Crystal & Symmetry & System & Functional & Remark & Result \\
\hline
alpha-quartz SiO2 & P3221 & C on O's site, net spin 1 μB at charge +1 and 2 μB at charge 0, in a metastable form at charge +1 & HSE06 + one-dimensional multiphonon theory & one charge is never the lowest (negative U); such values missed their lab check badly, and real capture can be far faster & hole capture cross section by direct multiphonon emission at 300 K for the defect in charge state 0 1.8e-16 cm²; hole capture cross section by direct multiphonon emission at 150 K for the defect in charge state 0 2.4e-16 cm²; hole capture cross section by direct multiphonon emission at 450 K for the defect in charge state 0 1.6e-16 cm²; hole capture coefficient C$_p$ at 300 K by direct multiphonon capture, initial charge state 0 1e-09 cm³/s; activation energy of the hole capture cross section near 300 K for charge state 0 -0.01 eV \\
the gas-phase dissociative electron attachment e⁻ + Mg(NEtMe)(OH) → Mg(NEtMe)⁻ + OH & - & - & r²SCAN-D4//ωB97X-D3(BJ) & not checked against measurements & thermochemical threshold at 0 K 3.50 eV \\